Task: estimate the LAK on r²SCAN geometries result for an O atom (neighbours Zn at 2.09 Å (which has 5 O), In at 2.14 Å (5 O), In at 2.15 Å (4 O), In at 2.15 Å (5 O); 2.48 Å from the defect) at an O vacancy holding two H (charge 0; as two H on metals; the missing O was bonded to 3 In and 1 Zn; nearest metals Zn at 1.9 Å, In at 2.2 Å, In at 2.2 Å, In at 2.3 Å and Zn at 3.0 Å) in a-InGaZnO$_4$ (remark: such values missed their lab check; a learned potential made the glass).
Answer: ¹⁷O quadrupole coupling constant (C_Q) 1.50 MHz and η (EFG) 0.62

Task: estimate the optB88-vdW//r²SCAN+rVV10 result for the reaction [C4H11N]* + HfCl4 → [C4H11N]·HfCl4* at a full inhibitor layer of butylamine (bound by BuNH2 → C4H11N*; 1.7 per nm²) on a-Si$_3$N$_4$ with 4.3 NH$_2$/nm² and 4.3 NH/nm² (1.16 nm² surface unit cell) (remark: not checked against measurements; an unconfirmed saddle; its edge-sharing tetrahedra may be unusually reactive; one patch of a glass that a learned potential made; the reference layer relaxed to a lower form; the slab has a lower form).
Answer: E$_{TS}$ − E(separated reactants) -0.90 eV and activation energy E$_a$ referenced to the adsorbed state 1.46 eV

Task: estimate the r²SCAN+rVV10 result for the polar Pca2₁ phase of ZrO$_2$ with 6.25 cat.% Y and compensating vacancies on 1.56% of O sites ((111) film, +1% biaxial strain, Zr$_{30}$Y$_2$O$_{63}$ SQS cell, homogeneous polarization switching with polar and spacer layers interchanged) (remark: not checked against measurements).
Answer: polarization switching barrier 26.9 meV per formula unit, E$_{reversed}$ − E$_{initial}$ (dopants fixed in place) 13.6 meV per formula unit, P$_{sp}$ (half the switching charge along c) 44.8 μC/cm² and spontaneous polarization along the film normal 25.7 μC/cm²

Task: estimate the LDA on PBEsol geometries result for randomly placed Os atoms on Al sites in OsAl (Pm-3m) (6.1 per 100 lattice sites, or 12% of the Al sites) (remark: run without spin, though such a defect may be magnetic).
Answer: Fermi-level DOS per atom 0.71 states/(eV atom)